First-principles data

Task: estimate the r2SCAN result for Dy12Re5C15 in P-62m.
Answer: interband ε2 (0.5 eV) 12, interband ε2 (0.75 eV) 12, interband ε2 (1 eV) 11, interband ε2 (1.25 eV) 13, interband ε2 (1.5 eV) 18 and interband ε2 (2 eV) 14

Q: What does r2SCAN give for PdCu14Al in Amm2?
A: The mean Bader charge (Pd) is -0.88 e, the mean Bader charge (Cu) is -0.06 e and the mean Bader charge (Al) is 1.71 e.

Q: What does r2SCAN give for Fe4Co in I4/mmm?
A: The mean Bader basin volume (Fe) is 11.5 Å³ and the mean Bader basin volume (Co) is 11.9 Å³.

Q: What does r2SCAN give for CuMgF5 in C2/c?
A: The elastic constant (C44) is 12.9 GPa, the elastic constant (C55) is 71.6 GPa, the elastic constant (C66) is 19.9 GPa, the elastic constant (C15) is 55.2 GPa, the elastic constant (C25) is -17.5 GPa and the elastic constant (C35) is -14.8 GPa.

Q: What does r2SCAN give for BaRhPd2In4 in R-3m?
A: The energy of formation is -0.58 eV per atom.

Task: estimate the r2SCAN result for Ti4PdAg in P4/mmm.
Answer: interband ε2 (0.5 eV) 57, interband ε2 (0.75 eV) 36, interband ε2 (1 eV) 31, interband ε2 (1.25 eV) 27, interband ε2 (1.5 eV) 34 and interband ε2 (2 eV) 31

Q: What does r2SCAN+U shifted to the HSE06 gap give for Na2Cr(AsO4)(CO3) in P2_1/m?
A: The refractive index at 589 nm (along b) is 1.62, the refractive index at 589 nm (nearly perpendicular to the bc plane) is 1.66 and the refractive index at 589 nm (at 9° from c) is 1.74.

Q: What does r2SCAN+U+rVV10 give for NiHfCl6 in P-31c?
A: The electrons per atom (filled shells, Ni 3d) is 8.3, the band centre from the valence band top (filled shells, Ni 3d) is -2.83 eV, the electrons per atom (filled shells, Hf 5d) is 2.4, the electrons per atom (filled shells, Cl 3p) is 5.4 and the band centre from the valence band top (filled shells, Cl 3p) is -1.71 eV.

Q: What does r2SCAN+U give for Bi2NiGeO6 in R3?
A: The mean Bader charge (Bi) is 1.96 e, the mean Bader charge (Ni) is 1.35 e, the mean Bader charge (Ge) is 2.50 e and the mean Bader charge (O) is -1.30 e.

Task: estimate the r2SCAN+U result for Sr3CaMn2FeO10 in I4mm.
Answer: states at the Fermi level per eV per atom of its element (Sr 4d) 0.004, states at the Fermi level per eV per atom of its element (Ca 3d) 0.001, states at the Fermi level per eV per atom of its element (Mn 3d) 0.13, states at the Fermi level per eV per atom of its element (Fe 3d) 0.24 and states at the Fermi level per eV per atom of its element (O 2p) 0.098

Q: What does HSE06 give for C13H12N4O3S in P21/m?
A: The calculated band gap is 2.50 eV.

Task: estimate the r2SCAN result for Rh3ZnAl2 in P4/mmm.
Answer: electrons per atom (filled shells, Rh 4d) 8.6, band centre from the Fermi level (filled shells, Rh 4d) -2.78 eV, electrons per atom (filled shells, Zn 3d) 10, band centre from the Fermi level (filled shells, Zn 3d) -7.06 eV, electrons per atom (filled shells, Al 3p) 2.1 and band centre from the Fermi level (filled shells, Al 3p) -4.29 eV

Task: estimate the HSE06 result for C10H16O10Zn in P-1.
Answer: calculated band gap 4.18 eV

Q: What does r2SCAN give for MgRh14Cu in P4/mmm?
A: The magnetisation is 0.037 T and the spin polarisation at Fermi level is -6 %.

Task: estimate the r2SCAN result for barium gallate in Ama2.
Answer: bulk over shear modulus 2.32, longitudinal sound speed 5.04 km/s, transverse sound speed 2.64 km/s, mean sound speed 2.95 km/s, Debye temperature 351 K and minimum lattice thermal conductivity 0.91 W/(m K)

Q: What does r2SCAN give for HfNbMn in I4mm?
A: The energy of formation is 0.04 eV per atom.